* cubic MgTaRuAu (F-43m, cubic): vdW-DF3-opt2 density of states within about 0.2 eV of the Fermi level 0.814 states/eV per atom, mean Fermi velocity 3.507 10⁵ m/s
* rhombohedral AuCuO2 (R-3m, rhombohedral): rVV10 density of states within about 0.2 eV of the Fermi level 0.482 states/eV per atom, mean Fermi velocity 3.346 10⁵ m/s